Computed values

[DFT (PBEsol)] single Ni adatom at an A step (with a square microfacet) of Ti(0001) (remark: the program warned about an electronic state): energy at the step's foot relative to the terrace = -0.526 eV
[r2SCAN+rVV10] a single Al adatom at a B step (with a triangular microfacet) of Au(111) (remark: the adatom is metastable, as it's lower once it enters or rearranges the surface): energy at the step's foot relative to the terrace = -0.715 eV
[r2SCAN+rVV10] a single Mg adatom at a close-packed step of Al(100): energy at the step's foot relative to the terrace = -0.291 eV
[RPBE] a single Ta adatom at a close-packed step of Pt(100) (remark: the adatom is metastable, as it's lower once it enters or rearranges the surface): energy at the step's foot relative to the terrace = -0.432 eV
[DFT (PBEsol)] single Mn adatom at a close-packed step on the Ag(100) surface: energy at the step's foot relative to the terrace = -0.417 eV